First-principles data

r2SCAN + T-matrix and Boltzmann transport run on zincblende Ge0.5Si0.5, oxygen-for-germanium substitution, ordered model, charge -1, 1 unpaired electron, O relaxed off the site, like an interstitial beside a vacancy, no free-carrier scattering (remark: this method missed its lab check on dopants that give free carriers; leaves out scattering by the defect's spin or reorientation; rough, as it's largely extrapolated to long waves; the real, disordered material conducts heat much less well) finished: 300 K lattice thermal conductivity at a defect density of 1E21 cm-3 = 10.7 W/(m K)
PBEsol (partly with r2SCAN force constants) + T-matrix and Boltzmann transport run on wurtzite ZnO (space group P63mc), interstitial Ni, charge +2, 2 unpaired electrons, no free-carrier scattering, 1e20 defects/cm³, averaged over directions (remark: the same calculation in r2SCAN missed its lab check on dopants that give free carriers; the defect's scattering is probably a little low; leaves out scattering by the defect's spin or reorientation) finished: lattice thermal conductivity κL at room temperature with the defect modeled as a massless force-constant perturbation = 29.1 W/(m K)
r2SCAN + T-matrix and Boltzmann transport run on 4H-SiC (space group P63mc), interstitial As, 4H polytype, neutral, 1 unpaired electron, 1e20 defects/cm³, averaged over directions (remark: this method missed its lab check; leaves out scattering by the defect's spin or reorientation) finished: lattice thermal conductivity κL at room temperature with the defect modeled as a massless force-constant perturbation = 197 W/(m K)
r2SCAN + T-matrix and Boltzmann transport run on aluminum antimonide (space group F-43m, no. 216), silicon-for-aluminum substitution, charge -1, Si relaxed off the site, like an interstitial beside a vacancy, no free-carrier scattering, 1e20 defects/cm³ (remark: this method missed its lab check on dopants that give free carriers; the defect's scattering is probably a little low) finished: phonon thermal conductivity at room temperature with mean free paths limited to 20 nm by boundary scattering = 3.82 W/(m K), phonon thermal conductivity at room temperature with mean free paths limited to 100 nm by boundary scattering = 6.46 W/(m K), phonon thermal conductivity at room temperature with mean free paths limited to 1000 nm by boundary scattering = 9.36 W/(m K)